{"formula": "Si5C2Ge3", "sg": "Cm", "xc": "r2SCAN", "lattice constant a [Å]": 11.95, "lattice constant b [Å]": 3.541, "lattice constant c [Å]": 8.741, "density [g/cm³]": 3.951, "mean distance to the nearest neighbour [Å]": 2.051, "β of the conventional cell [°]": 119.6}